Calculated properties

Formula, Space group, Theory, Plasma frequency ω_p [eV], "v_F,rms [×10⁵ m/s]", ρλ [×10⁻¹⁶ Ω m²], Lowest plasma frequency ω_p [eV], Maximum Drude plasma frequency [eV], Resistivity scaling figure of merit ρλ for the best axis [×10⁻¹⁶ Ω m²]
Sn3Pd2Ba3, Cmcm, r²SCAN, 2.42, 3.95, 34.6, 1.14, 3.34, 17.5
ZnCa3Ge3, C2/m, r²SCAN, 1.39, 2.98, 85.1, 1.10, 1.64, 70.1
RhNiCoNb, Pmmm, r²SCAN, 3.74, 4.74, 18.6, 3.38, 3.97, 17.0
Cu3Pd12Fe, P4/mmm, r²SCAN, 5.28, 3.90, 9.00, 4.99, 5.41, 8.49
ZrNiGa, P-62m, r²SCAN, 2.86, 4.15, 25.2, 0.89, 4.80, 9.07
Ca2Ir2B, Immm, r²SCAN, 3.58, 5.82, 23.3, 2.35, 5.20, 11.8
Ni5RuAl6, Cmmm, r²SCAN, 4.96, 5.05, 10.9, 4.60, 5.38, 9.60
MgNi5Sb, P4/mmm, r²SCAN, 3.28, 2.86, 17.5, 3.15, 3.52, 16.5
Zn5Au4Rh, P4/mmm, r²SCAN, 7.04, 10.9, 11.1, 6.22, 7.42, 10.0
BiSn4Ba3, I4/mcm, r²SCAN, 1.73, 2.56, 46.1, 1.43, 1.87, 40.3
PtRhMg4La2, Amm2, r²SCAN, 3.24, 4.05, 20.2, 2.38, 3.94, 13.9
AgCu2SrSb2, P-3m1, r²SCAN, 3.37, 4.49, 20.7, 2.21, 3.82, 16.3